Calculated properties

glycine silver nitrate (space group P2₁, #4) / r2SCAN+rVV10 / formation energy from the elements -0.55 eV per atom
Ti₄CuZnN₂ (space group P6̄m2, #187) / r²SCAN / formation energy from the elements -1.06 eV per atom
Sr8Al7 (space group P213) / r²SCAN / formation energy from the elements -0.25 eV per atom
SrNiCu₂ (space group R3m, #160) / r²SCAN / formation energy from the elements -0.04 eV per atom
CaTaIr₂Al (space group I4̄m2, #119) / r²SCAN / formation energy from the elements -0.74 eV per atom
CaAu10In (space group Pmmm) / r²SCAN / formation energy from the elements -0.22 eV per atom
Rh₂Zn (space group C2/m, #12) / r²SCAN / formation energy from the elements -0.22 eV per atom
ZrAuB (space group Cmcm) / r²SCAN / formation energy from the elements -0.78 eV per atom
CrCo₆Al₅ (space group Cmmm, #65) / r²SCAN / formation energy from the elements -0.40 eV per atom
Ni₃Zn (space group I4/mmm, #139) / r²SCAN / formation energy from the elements -0.11 eV per atom
Ti₂VGe₂ (space group P4/mbm, #127) / r²SCAN / formation energy from the elements -0.61 eV per atom
YW₄O₁₂ (space group Fmmm, #69) / r2SCAN+U / formation energy from the elements -2.41 eV per atom
AlSnBrCl₄ (space group C2/m, #12) / r2SCAN+rVV10 / formation energy from the elements -1.46 eV per atom
ScCrSi (space group Pnma) / r²SCAN / formation energy from the elements -0.57 eV per atom
Cs₃KPo₂O₆ (space group P3̄m1, #164) / r2SCAN+rVV10 / formation energy from the elements -1.47 eV per atom
RbBe2F5 (space group C2) / r²SCAN / formation energy from the elements -3.44 eV per atom
KSmMgCl6 (space group P-31c) / r2SCAN+rVV10 / formation energy from the elements -2.45 eV per atom
LaClF2 (space group Cmcm) / r²SCAN / formation energy from the elements -3.93 eV per atom
GdTbO₂S (space group P3m1, #156) / r²SCAN / formation energy from the elements -3.48 eV per atom
NaTlGe₂Cl₆ (space group C2/c, #15) / r2SCAN+rVV10 / formation energy from the elements -1.23 eV per atom
BaLa₄S₅ (space group C2/m, #12) / r2SCAN+rVV10 / formation energy from the elements -2.44 eV per atom
Rb2Na2SiO4 (space group Pbca) / r²SCAN / formation energy from the elements -2.23 eV per atom
TiNbZn (space group P4/nmm) / r²SCAN / formation energy from the elements -0.08 eV per atom
Cs4TlBr6 (space group R-3) / r2SCAN+rVV10 / formation energy from the elements -1.69 eV per atom
CaTaVIr₂ (space group I4̄m2, #119) / r²SCAN / formation energy from the elements -0.52 eV per atom
Mg₇Ag₂In (space group P3m1, #156) / r²SCAN / formation energy from the elements -0.06 eV per atom
Ba₂Sr₆In (space group Pm, #6) / r²SCAN / formation energy from the elements -0.12 eV per atom
Nd₂Co₁₂P₇ (space group P6̄, #174) / r²SCAN / formation energy from the elements -0.68 eV per atom
bismuth manganite (space group Cc, #9) / r2SCAN+U / formation energy from the elements -1.68 eV per atom
Pd₄AuZn₅ (space group P4/mmm, #123) / r²SCAN / formation energy from the elements -0.52 eV per atom
Ta6InSb (space group Pm-3) / r²SCAN / formation energy from the elements -0.05 eV per atom
Ca₂AlTiSi₂O₉F (space group P1, #1) / r²SCAN / formation energy from the elements -3.38 eV per atom